First-principles data

Q: What does Boltzmann equation in r2SCAN give for MnTaO$_{4}$ [P-1, #2] (remark: without scattering by spins)?
A: The ratio of the largest to the smallest principal lattice thermal conductivity at room temperature calculated with r2SCAN is 2.11, the lowest directional κ$_{L}$ at room temperature (r2SCAN) is 5.13 W/m·K and the mean κ$_{lat}$ at room temperature obtained by solving the phonon Boltzmann equation with r2SCAN force constants is 8.18 W/m·K.

Task: estimate the Boltzmann equation in r2SCAN result for Y6NiSi2S14 [P3] (remark: without scattering by spins).
Answer: ratio of the largest to the smallest principal lattice thermal conductivity at room temperature calculated with r2SCAN 1.11, lowest directional κ$_{L}$ at room temperature (r2SCAN) 1.70 W/m·K and mean κ$_{lat}$ at room temperature obtained by solving the phonon Boltzmann equation with r2SCAN force constants 1.77 W/m·K

Task: estimate the Boltzmann equation in r2SCAN result for Y$_{5}$CuTe$_{4}$ [I4/m, #87] (remark: without scattering by electrons; metallic, and in good metals electrons carry most of the heat; the lattice part leaves out scattering by electrons, so may be too high).
Answer: ratio of the largest to the smallest principal lattice thermal conductivity at room temperature calculated with r2SCAN 1.75, lowest directional κ$_{L}$ at room temperature (r2SCAN) 5.35 W/m·K and mean κ$_{lat}$ at room temperature obtained by solving the phonon Boltzmann equation with r2SCAN force constants 6.68 W/m·K

Q: What does Boltzmann equation in r2SCAN give for Cu2GeTe2Se [Cmc21] (remark: without scattering by electrons)?
A: The ratio of the largest to the smallest principal lattice thermal conductivity at room temperature calculated with r2SCAN is 1.2, the lowest directional κ$_{L}$ at room temperature (r2SCAN) is 4.46 W/m·K and the mean κ$_{lat}$ at room temperature obtained by solving the phonon Boltzmann equation with r2SCAN force constants is 4.84 W/m·K.

Q: What does Boltzmann equation in r2SCAN give for Sc$_{3}$CrO$_{6}$ [R-3, #148] (remark: without scattering by spins)?
A: The ratio of the largest to the smallest principal lattice thermal conductivity at room temperature calculated with r2SCAN is 1.13, the lowest directional κ$_{L}$ at room temperature (r2SCAN) is 17.35 W/m·K and the mean κ$_{lat}$ at room temperature obtained by solving the phonon Boltzmann equation with r2SCAN force constants is 18.80 W/m·K.

Task: estimate the Boltzmann equation in r2SCAN result for Rb$_{3}$MnO$_{3}$ [P2$_{1}$/c, #14] (remark: without scattering by spins).
Answer: ratio of the largest to the smallest principal lattice thermal conductivity at room temperature calculated with r2SCAN 1.57, lowest directional κ$_{L}$ at room temperature (r2SCAN) 0.84 W/m·K and mean κ$_{lat}$ at room temperature obtained by solving the phonon Boltzmann equation with r2SCAN force constants 1.03 W/m·K

Task: estimate the Boltzmann equation in r2SCAN result for ScSnH [P-6m2, #187] (remark: without scattering by electrons; metallic, and in good metals electrons carry most of the heat; the lattice part leaves out scattering by electrons, so may be too high).
Answer: ratio of the largest to the smallest principal lattice thermal conductivity at room temperature calculated with r2SCAN 1.17, lowest directional κ$_{L}$ at room temperature (r2SCAN) 6.59 W/m·K and mean κ$_{lat}$ at room temperature obtained by solving the phonon Boltzmann equation with r2SCAN force constants 7.33 W/m·K

Q: What does Boltzmann equation in r2SCAN give for Gd$_{2}$MoO$_{6}$ [C2/c, #15] (remark: without scattering by spins)?
A: The ratio of the largest to the smallest principal lattice thermal conductivity at room temperature calculated with r2SCAN is 1.39, the lowest directional κ$_{L}$ at room temperature (r2SCAN) is 2.30 W/m·K and the mean κ$_{lat}$ at room temperature obtained by solving the phonon Boltzmann equation with r2SCAN force constants is 2.64 W/m·K.

Q: What does Boltzmann equation in r2SCAN give for Cu2ZnSnTe3Se [Cm] (remark: without scattering by electrons)?
A: The ratio of the largest to the smallest principal lattice thermal conductivity at room temperature calculated with r2SCAN is 1.17, the lowest directional κ$_{L}$ at room temperature (r2SCAN) is 6.76 W/m·K and the mean κ$_{lat}$ at room temperature obtained by solving the phonon Boltzmann equation with r2SCAN force constants is 7.48 W/m·K.

Task: estimate the Boltzmann equation in r2SCAN result for CuHg$_{2}$BSe$_{4}$ [I-4, #82] (remark: without scattering by electrons).
Answer: ratio of the largest to the smallest principal lattice thermal conductivity at room temperature calculated with r2SCAN 1.16, lowest directional κ$_{L}$ at room temperature (r2SCAN) 0.59 W/m·K and mean κ$_{lat}$ at room temperature obtained by solving the phonon Boltzmann equation with r2SCAN force constants 0.65 W/m·K

Q: What does Boltzmann equation in r2SCAN give for La$_{2}$SnSe [I4$_{1}$/amd, #141] (remark: without scattering by electrons; metallic, and in good metals electrons carry most of the heat; the lattice part leaves out scattering by electrons, so may be too high)?
A: The ratio of the largest to the smallest principal lattice thermal conductivity at room temperature calculated with r2SCAN is 1.29, the lowest directional κ$_{L}$ at room temperature (r2SCAN) is 8.37 W/m·K and the mean κ$_{lat}$ at room temperature obtained by solving the phonon Boltzmann equation with r2SCAN force constants is 9.98 W/m·K.

Task: estimate the Boltzmann equation in r2SCAN result for LiNiMnO4 [Imma] (remark: without scattering by spins).
Answer: ratio of the largest to the smallest principal lattice thermal conductivity at room temperature calculated with r2SCAN 1.34, lowest directional κ$_{L}$ at room temperature (r2SCAN) 17.05 W/m·K and mean κ$_{lat}$ at room temperature obtained by solving the phonon Boltzmann equation with r2SCAN force constants 20.72 W/m·K

Task: estimate the Boltzmann equation in r2SCAN result for SrRuO$_{4}$ [I4$_{1}$/a, #88] (remark: without scattering by spins).
Answer: ratio of the largest to the smallest principal lattice thermal conductivity at room temperature calculated with r2SCAN 1.15, lowest directional κ$_{L}$ at room temperature (r2SCAN) 1.64 W/m·K and mean κ$_{lat}$ at room temperature obtained by solving the phonon Boltzmann equation with r2SCAN force constants 1.81 W/m·K

Task: estimate the Boltzmann equation in r2SCAN result for AgCuHgSnTe4 [I-4] (remark: without scattering by electrons).
Answer: ratio of the largest to the smallest principal lattice thermal conductivity at room temperature calculated with r2SCAN 1.1, lowest directional κ$_{L}$ at room temperature (r2SCAN) 1.39 W/m·K and mean κ$_{lat}$ at room temperature obtained by solving the phonon Boltzmann equation with r2SCAN force constants 1.48 W/m·K

Task: estimate the Boltzmann equation in r2SCAN result for FeTa2O6 [P42/mnm] (remark: without scattering by spins).
Answer: ratio of the largest to the smallest principal lattice thermal conductivity at room temperature calculated with r2SCAN 1.14, lowest directional κ$_{L}$ at room temperature (r2SCAN) 5.25 W/m·K and mean κ$_{lat}$ at room temperature obtained by solving the phonon Boltzmann equation with r2SCAN force constants 5.73 W/m·K

Q: What does Boltzmann equation in r2SCAN give for GdV2O4 [I41/amd] (remark: without scattering by electrons or spins)?
A: The ratio of the largest to the smallest principal lattice thermal conductivity at room temperature calculated with r2SCAN is 1.26, the lowest directional κ$_{L}$ at room temperature (r2SCAN) is 5.99 W/m·K and the mean κ$_{lat}$ at room temperature obtained by solving the phonon Boltzmann equation with r2SCAN force constants is 7.03 W/m·K.